{"formula": "rhombohedral La3BiO6", "sg": "#148", "case": "praseodymium at the lanthanum position (Pr_La), 1 in 12", "xc": "PET-OMat-S (machine-learned potential)", "substitution energy E_sub [eV]": 0.3}
{"formula": "Pd2AgSn", "sg": "P4/mmm", "case": "Zn substituting for Pd, 1 in 16", "xc": "MACE-MPA-0 (machine-learned potential)", "substitution energy E_sub [eV]": 0.6}
{"formula": "wurtzite-stannite Cu2HgSiS4", "case": "vanadium at the silicon position, 1 in 4", "xc": "BEEF-vdW", "remark": "doubtful: it includes the strain energy of another functional's geometry", "substitution energy E_sub [eV]": -0.2}
{"formula": "Rh3Te8", "sg": "R-3", "case": "P substituting for Te (4-fold site), 1 in 24", "xc": "vdW-DF-cx", "remark": "doubtful: it includes the strain energy of another functional's geometry", "substitution energy E_sub [eV]": 0.1}
{"formula": "rhombohedral Sc3VO6", "sg": "#148", "case": "titanium at the vanadium position (Ti_V) (site 2 of 2), 1 in 4", "xc": "r²SCAN+rVV10", "substitution energy E_sub [eV]": -1.4}
{"formula": "monoclinic Pb8S5Se3", "sg": "#6", "case": "arsenic at the sulfur position (As_S) (site 2 of 5), 1 in 10", "xc": "LDA", "remark": "doubtful: it includes the strain energy of another functional's geometry", "substitution energy E_sub [eV]": 1.6}
{"formula": "trigonal tantalum disilicide", "sg": "#153", "case": "lutetium at the tantalum position (Lu_Ta), 1 in 9", "xc": "mBEEF", "remark": "doubtful: it includes the strain energy of another functional's geometry", "substitution energy E_sub [eV]": 1.0}
{"formula": "Ni2SiO4", "sg": "Fd-3m", "case": "Se substituting for Ni, 1 in 8", "xc": "HSE06", "substitution energy E_sub [eV]": 6.4}
{"formula": "trigonal Zr6FeBi2", "sg": "#157", "case": "tin at the bismuth position (Sn_Bi), 1 in 6", "xc": "r²SCAN+SOC", "remark": "doubtful: it includes the strain energy of another functional's geometry", "substitution energy E_sub [eV]": -0.4}
{"formula": "hexagonal thallium(I) orthophosphate", "sg": "#173", "case": "tin at the phosphorus position (Sn_P), 1 in 4", "xc": "PBEsol", "substitution energy E_sub [eV]": 5.9}
{"formula": "Cr3Si-type Nb3Pt", "case": "lutetium at the platinum position (Lu_Pt), 1 in 8", "xc": "r²SCAN-L", "remark": "doubtful: it includes the strain energy of another functional's geometry", "substitution energy E_sub [eV]": 2.7}
{"formula": "tetragonal Ti2MnIr2CoAl2", "sg": "#115", "case": "zinc at the manganese position (Zn_Mn), 1 in 4", "xc": "PET-OMat-S (machine-learned potential)", "substitution energy E_sub [eV]": 0.6}